First-principles data

DD-PBE0 on HSE06 geometries predicts that a vanadium-for-Sn substitution in cassiterite (tin dioxide) (charge 0, spin 1/2, about D2h symmetry, nucleus: Sn with 6 O at 2.05 to 2.10 Å, 3.69 Å from the atom with the most spin, mean of 4 alike) (remark: the isotropic part lacks core polarization) has a Fermi contact term of the ¹¹⁹Sn hyperfine interaction of -16.7 MHz and an anisotropic ¹¹⁹Sn hyperfine coupling constant b (A∥ = a + 2b) of -0.54 MHz.